Calculated properties

Formula & System & Theory & Remark & Result \\
\hline
bare Co(0001) & S atom (in C4H9S; bonded to C, and to 3 Co of the surface) of reacted BuSH (split into C4H9S (on Co) and H (on Co)), coverage 1.19 per nm² & PBEsol ΔSCF on r2SCAN+rVV10 geometries & not checked against measurements; other products may be lower & core-level S 2p3/2 binding-energy shift (relative to S bonded to H and C in gaseous BuSH, after adding the adsorbate-free surface's work function) -1.78 eV \\
cyclo[CH2CH2CH2CHCH]* → cyclo[CH2CH2CHCHCH]* + H* on Mo(111) & - & r2SCAN+rVV10//rev-vdW-DF2 & the same calculation in rev-vdW-DF2 missed its lab check & activation energy from the adsorbed reactant 0.27 eV; transition-state energy relative to the gas-phase reactant -1.70 eV \\
a-InGaZnO4 (cooling rate 270 K/ps) & O atom (bonded to 1 In, 1 Ga and 2 Zn at 1.93 to 2.20 Å), quenched sample no. 7, free of defects & LAK on r2SCAN geometries & such values missed their lab check; a learned potential made the glass & ¹⁷O quadrupole coupling C_Q (eQV_zz/h) 4.07 MHz \\
gaseous AlMe3(PH3) & name: trimethyl(phosphine)aluminium & ωB97M-V without VV10//ωB97X-D3(BJ) & not checked against measurements & mean electronic polarisability at zero frequency 14.4 Å³ \\
amorphous indium gallium zinc oxide (In:Ga:Zn = 4:2:3 in atomic ratio) with interstitial fluorine & E_F = E_CBM, μ = ½E(F2) & DD-PBE0 & a learned potential made the glass; not checked against measurements & σ(E_f) over sites, q = -1 0.49 eV \\
HfO2 (polar orthorhombic Pca2₁) doped with Sc on 12.5% of the cation sublattice and charge-balanced by vacancies on 3.12% of O sites & no applied stress, random alloy modelled by one Hf28Sc4O62 SQS, single-domain, axis convention: 1 the longest axis, 3 parallel to P on the fluorite-referenced branch & DFT-LDA & not checked against measurements & C44 79 GPa; C55 79 GPa; C66 116 GPa \\
gas-phase dissociative electron attachment e⁻ + TMCTS → C4H15O4Si4 (SMILES C[Si]1O[SiH](C)O[SiH](C)O[SiH](C)O1) + H⁻ & parent molecule: 2,4,6,8-tetramethylcyclotetrasiloxane & r2SCAN-D4//ωB97X-D3(BJ) & not checked against measurements & E_th (thermochemical, 0 K) 3.15 eV \\
hafnon (hafnium(IV) silicate) & B on the Si site, charge -1, atom: Hf with 8 O at 2.11 to 2.38 Å, 2.8 Å from the defect & PBEsol ΔSCF on r2SCAN geometries & such values missed their lab check, which had only other elements; the frozen core may make Hf's shifts 10 to 20% too large & Hf 4f core-level shift relative to the perfect crystal -0.48 eV \\
the reaction MoO2I* → MoO2* + I* on Si-terminated hexagonal MoSi2(10-11) & - & harmonic transition-state theory on rev-vdW-DF2 & this method missed its lab check on barriers; the surface itself rearranges; the barrier may be too low, as DFT didn't follow the whole path & log10 of the backward rate constant in site⁻¹ s⁻¹ at 300 °C and unit coverages 4.8 \\
gaseous Ir(Me-amd)(CO)⁻ & doublet, rearranged, anion of: carbonyl(N,N'-dimethylacetamidinato)iridium & ωB97X-D3(BJ) & - & net Hirshfeld charge on the Ir atom -0.12 e; Hirshfeld spin on Ir 1.04 \\
CH2C(OH)CHCO adsorbed on Ru(0001) & - & rev-vdW-DF2 & this method missed its lab check on binding energies & free energy of adsorption with harmonic vibrational contributions at 200 °C and 10 Pa -2.00 eV; free energy of adsorption with harmonic vibrational contributions at 300 °C and 10 Pa -1.68 eV; free energy of adsorption with harmonic vibrational contributions at 400 °C and 10 Pa -1.37 eV \\
GaAs (gallium monoarsenide) & vacancy-H pair (V_As–H_i), charge state 0 & DFT (r2SCAN) & the vacancy's electrons may be shared out unevenly & mean Bader charge per atom for 2 As atoms lying 4.1 Å from the defect center -0.66 e; Bader atomic charge at a single As site (distance to defect centre: 4.4 Å) -0.66 e; Bader atomic charge at a single As site (distance to defect centre: 4.5 Å) -0.67 e; Bader atomic charge at a single Ga site (distance to defect centre: 5.0 Å) 0.65 e \\